Formula & Space group & System & Method & Remark & Result \\
\hline
ferroelectric orthorhombic hafnium dioxide & - & B(O) defect, crystallographic site 4a located at 0.13, 0.43, 0.36 & HSE06 & further charges may be stable & transition level ε(2+/3+) measured from the VBM 3.86 eV; transition level ε(2+/3+) measured down from the CBM 2.23 eV; transition level ε(+/2+) measured from the VBM 3.89 eV; transition level ε(+/2+) measured down from the CBM 2.20 eV; transition level ε(0/+) measured from the VBM 4.10 eV; transition level ε(0/+) measured down from the CBM 1.98 eV \\
2H-MoS2 & P63/mmc & Ca on Mo's site & HSE06 & further charges may be stable & transition level ε(-/0) measured from the VBM 0.20 eV; transition level ε(-/0) measured down from the CBM 1.26 eV; transition level ε(2-/-) measured from the VBM 0.81 eV; transition level ε(2-/-) measured down from the CBM 0.64 eV \\
AgPS & Pnma & F(S) defect & r²SCAN with HSE06 band edges & - & transition level ε(-/+) measured from the VBM 0.52 eV; transition level ε(-/+) measured down from the CBM 0.37 eV \\
BaAs2O6 & C2/c & V(O) defect, crystallographic site 8f, atomic coordinates (0.18, 0.38, 0.04) & r²SCAN with HSE06 band edges & further charges may be stable & transition level ε(0/2+) measured from the VBM 2.27 eV; transition level ε(0/2+) measured down from the CBM 2.73 eV \\
dehydroxylated pyrophyllite (Al2Si4O11) & - & Ti(Al) defect & r²SCAN+rVV10 with HSE06 band edges & - & transition level ε(0/+) measured from the VBM 3.22 eV; transition level ε(0/+) measured down from the CBM 2.90 eV \\
monoclinic gallia & - & nearest-neighbor Li(Ga)–F(O) pair & r²SCAN & - & transition level ε(+/2+) measured from the VBM -0.51 eV; transition level ε(0/+) measured from the VBM 0.32 eV; transition level ε(-/0) measured from the VBM 0.60 eV \\
HfZrO4 & Pc & Ti on Hf's site next to Y on Zr's site, an ordered alloy & r²SCAN & - & transition level ε(-/0) measured from the VBM 0.10 eV; transition level ε(2-/-) measured from the VBM 3.48 eV; transition level ε(3-/2-) measured from the VBM 4.44 eV \\
scheelite calcium tungsten oxide & - & O(i) defect & r²SCAN with HSE06 band edges & further charges may be stable & transition level ε(0/+) measured from the VBM 1.12 eV; transition level ε(0/+) measured down from the CBM 4.57 eV; transition level ε(2-/-) measured from the VBM 3.21 eV; transition level ε(2-/-) measured down from the CBM 2.48 eV \\
GaN (gallium(III) nitride) & - & nearest-neighbor O(N)–Fe(Ga) pair & r²SCAN & - & transition level ε(0/+) measured from the VBM 1.71 eV \\
Ga2GeTe & I-42d & V(Ga) defect & r²SCAN+rVV10 with HSE06 band edges & further charges may be stable & transition level ε(-/+) measured from the VBM 0.02 eV; transition level ε(-/+) measured down from the CBM 1.11 eV; transition level ε(2-/-) measured from the VBM 0.61 eV; transition level ε(2-/-) measured down from the CBM 0.52 eV; transition level ε(3-/2-) measured from the VBM 0.89 eV; transition level ε(3-/2-) measured down from the CBM 0.24 eV \\
InAl7N8 & Cm & Al(i) defect & r²SCAN with HSE06 band edges & - & transition level ε(0/+) measured from the VBM 4.47 eV; transition level ε(0/+) measured down from the CBM 0.06 eV \\
MgBe2S3 & Cc & Mg(i) defect & HSE06 & further charges may be stable & transition level ε(+/2+) measured from the VBM 3.17 eV; transition level ε(+/2+) measured down from the CBM 0.94 eV; transition level ε(0/+) measured from the VBM 3.49 eV; transition level ε(0/+) measured down from the CBM 0.63 eV \\
BaMgAsF & P4/nmm & Al(Mg) defect & r²SCAN with HSE06 band edges & - & transition level ε(0/+) measured from the VBM 2.17 eV; transition level ε(0/+) measured down from the CBM 0.03 eV \\
chalcopyrite magnesium germanium diarsenide & - & Al(Ge) defect & r²SCAN with HSE06 band edges & - & transition level ε(-/0) measured from the VBM 0.03 eV; transition level ε(-/0) measured down from the CBM 1.48 eV \\
Ge3SeS2 & P2_1/m & V(Se) defect & DD-RSH-CAM & - & transition level ε(0/+) measured from the VBM 0.11 eV; transition level ε(0/+) measured down from the CBM 0.74 eV \\
MgMoO4·H2O & P-1 & Al(Mg) defect & r²SCAN with HSE06 band edges & further charges may be stable & transition level ε(0/+) measured from the VBM 4.87 eV; transition level ε(0/+) measured down from the CBM 0.82 eV \\